r2SCAN predicts that a Br_i center in palladium (Pd) [Fm-3m, No. 225] (Br at its preferred site, with 6 Pd in its coordination shell) (remark: run without spin, though r2SCAN would give the crystal moments) has a partial charge on bromine from Bader analysis of 0.08 e and a Bader atomic volume of bromine of 13.3 Å³.
r2SCAN on r2SCAN+rVV10 geometries gives a Br atom (in Br3Sn; bonded to Sn) of the adsorbed product of the step O-H* + SnBr4 → O-SnBr3* + HBr on ZnO(0001) (wurtzite, hydroxylated, 5.6 bridging OH/nm²) (areal coverage of 0.92 per square nanometer) (remark: the slab has an unscreened polarization field; the product may have lower forms) a ground-state QTAIM charge of Br of -0.46 e.